Computed values

[r2SCAN meta-GGA] LiPtAl2 [Fm-3m, No. 225]: nearest neighbours (Li–Al) = 2.62 Å, nearest neighbours (Pt–Al) = 2.62 Å
[r2SCAN+U] Rb5Ce2F12 [C2/m]: nearest neighbours (Ce–F) = 2.26 Å, nearest neighbours (Rb–F) = 2.71 Å
[r2SCAN meta-GGA] magnesium silicofluoride (MgSiF6) [P-31c, No. 163]: nearest neighbours (Si–F) = 1.69 Å, nearest neighbours (Mg–F) = 2.00 Å
[r2SCAN+rVV10] Ba3WN3 [P6_3/m, No. 176]: nearest neighbours (W–N) = 1.85 Å, nearest neighbours (Ba–N) = 2.86 Å
[r2SCAN+U+rVV10] RbCo2PdBr8 [P-1, No. 2]: nearest neighbours (Co–Br) = 2.35 Å, nearest neighbours (Pd–Br) = 2.50 Å, nearest neighbours (Rb–Br) = 3.66 Å
[r2SCAN meta-GGA] Hf2Ni2InSb [Pm, No. 6]: nearest neighbours (Ni–Sb) = 2.55 Å, nearest neighbours (Hf–Ni) = 2.56 Å, nearest neighbours (Ni–In) = 2.64 Å
[r2SCAN+U] Na2TiF5 [P21/c]: nearest neighbours (Ti–F) = 1.90 Å, nearest neighbours (Na–F) = 2.23 Å
[r2SCAN+rVV10] AuSCl5 [P2_1/c, No. 14]: nearest neighbours (S–Cl) = 2.01 Å, nearest neighbours (Au–Cl) = 2.28 Å
[r2SCAN meta-GGA] BaBiNbO6 [P-31c, No. 163]: nearest neighbours (Nb–O) = 2.00 Å, nearest neighbours (Bi–O) = 2.10 Å, nearest neighbours (Ba–O) = 2.74 Å
[r2SCAN+U] Na3LiMn2O6 [C2/m]: nearest neighbours (Mn–O) = 1.92 Å, nearest neighbours (Li–O) = 2.09 Å, nearest neighbours (Na–O) = 2.24 Å
[r2SCAN+rVV10] TlLaMgBr6 [P-31c]: nearest neighbours (Mg–Br) = 2.69 Å, nearest neighbours (La–Br) = 2.94 Å, nearest neighbours (Tl–Br) = 3.27 Å
[r2SCAN+rVV10] C8H4Cl12CuN6 [P-1]: nearest neighbours (N–H) = 1.02 Å, nearest neighbours (C–N) = 1.30 Å, nearest neighbours (C–C) = 1.55 Å, nearest neighbours (C–Cl) = 1.77 Å, nearest neighbours (Cu–N) = 1.93 Å
[r2SCAN+rVV10] Y8PtS3 [P63mc]: nearest neighbours (Y–S) = 2.73 Å, nearest neighbours (Y–Pt) = 2.74 Å
[r2SCAN meta-GGA] Ca2YAgS4 [P2/m, No. 10]: nearest neighbours (Y–S) = 2.74 Å, nearest neighbours (Ca–S) = 2.78 Å, nearest neighbours (Ag–S) = 2.83 Å
[r2SCAN meta-GGA] Y2Ni3Ge [P6_3/mmc, No. 194]: nearest neighbours (Ni–Ge) = 2.53 Å, nearest neighbours (Y–Ni) = 2.92 Å
[r2SCAN+rVV10] Ba2NiBi5 [I4mm, No. 107]: nearest neighbours (Ni–Bi) = 2.61 Å, nearest neighbours (Ba–Bi) = 3.56 Å
[r2SCAN meta-GGA] Sc3Pd4Cu [R-3m, No. 166]: nearest neighbours (Sc–Pd) = 2.66 Å, nearest neighbours (Pd–Cu) = 2.76 Å
[r2SCAN meta-GGA] LiMg2Rh [Fm-3m, No. 225]: nearest neighbours (Li–Mg) = 2.75 Å, nearest neighbours (Mg–Rh) = 2.75 Å
[r2SCAN meta-GGA] Sr3Pt3Ga8 [C2/m, No. 12]: nearest neighbours (Pt–Ga) = 2.56 Å, nearest neighbours (Sr–Ga) = 3.07 Å
[r2SCAN meta-GGA] NaGa2VO6 [C2/c]: nearest neighbours (V–O) = 1.70 Å, nearest neighbours (Ga–O) = 1.85 Å, nearest neighbours (Na–O) = 2.39 Å
[r2SCAN meta-GGA] LiAc2HS3 [Immm, No. 71]: nearest neighbours (Li–H) = 2.11 Å, nearest neighbours (Li–S) = 2.25 Å, nearest neighbours (Ac–S) = 2.98 Å
[r2SCAN+rVV10] Ti2CCl2 [R-3m, No. 166]: nearest neighbours (Ti–C) = 2.15 Å, nearest neighbours (Ti–Cl) = 2.50 Å
[r2SCAN meta-GGA] Ra2Yb(BO3)2 [C2/m, No. 12]: nearest neighbours (B–O) = 1.39 Å, nearest neighbours (Yb–O) = 2.34 Å, nearest neighbours (Ra–O) = 2.84 Å
[r2SCAN+U] Li5Ni3Co2O10 [P-1, No. 2]: nearest neighbours (Co–O) = 1.83 Å, nearest neighbours (Ni–O) = 1.92 Å, nearest neighbours (Li–O) = 1.99 Å